{"formula": "GaBAs₂", "sg": "R3m, #160", "xc": "PET-MAD-S 1.6 (machine-learned potential)", "atomic volume [A^3/atom]": 18.0}